Q: What does transition-state theory on PBEsol with r2SCAN+rVV10's prefactor give for a single Cu adatom on monolayer h-BN under 3% of biaxial tension (remark: the same calculation in r2SCAN+rVV10 missed its lab check on barriers)?
A: The site-to-site jump frequency per path along the easiest direction at 25 °C is 1.1e+10 s⁻¹ and the site-to-site jump frequency per path along the easiest direction at 100 °C is 3e+10 s⁻¹.